| compound | space group | theory | remark | energy relative to the C2/m structure [meV/atom] |
|---|---|---|---|---|
| MoAs2 (molybdenum diarsenide) | Pa-3 | HSE06 | doubtful: it includes the strain energy of another functional's geometry | 533.8 |
| Ga2O3 (gallium oxide) | P6_3/mmc | r2SCAN | - | 82.11 |
| AgBO2 (silver metaborate) | I-42d | HSE06 | doubtful: it includes the strain energy of another functional's geometry | 97.78 |
| AlNbO4 (aluminum niobate) | F-43m | SCAN | doubtful: it includes the strain energy of another functional's geometry | 123.2 |
| SiSSe | Cmmm | r²SCAN-L | doubtful: it includes the strain energy of another functional's geometry | 5.42 |
| AgBiO2 | P21/m | mBEEF | - | -17.81 |